First-principles data

With PBEsol, we obtain for AlIn [P4/mmm, #123] a resistivity times mean free path, ρλ (in the basal plane) of 6.162 10⁻¹⁶ Ω m² and a resistivity times mean free path, ρλ (along c) of 5.075 10⁻¹⁶ Ω m².

With PBE, we obtain for L10 PdPt a resistivity times mean free path, ρλ (in the basal plane) of 4.208 10⁻¹⁶ Ω m² and a resistivity times mean free path, ρλ (along c) of 4.457 10⁻¹⁶ Ω m².